- tetragonal CuMg2GaSe4 (I-42m): r²SCAN shear modulus G 22 GPa, elastic modulus (E) 59 GPa